Q: What does r2SCAN+rVV10 give for the reaction H2O(g) → OH* + H* (dissociative adsorption; OH goes to the In atom and H to the As atom) at a threefold atom at the trench's edge and the dimer atom that it bears (bare In and bare As) on clean InAs(001)-β2(2×4) (in-plane supercell area 2.96 nm²)?
A: The length of the new O-In bond in the product is 2.01 Å and the length of the new H-As bond in the product is 1.51 Å.